Simulation summary

| Formula | Case | Method | Remark | log10 of the rate constant in s⁻¹ from the adsorbed state at 800 °C | log10 of the rate constant in s⁻¹ from the adsorbed state at 1000 °C |
|---|---|---|---|---|---|
| otherwise H-terminated Si(001)-(2×1) | reaction GeH3CH3(g) → GeH2CH3* + H* (dissociative adsorption) at the two atoms of one dimer (bare Si and bare Si), 2.36 nm² cell | transition-state theory on rev-vdW-DF2//r2SCAN+rVV10 | r2SCAN+rVV10 missed its lab check on barriers | 10.5 | 10.8 |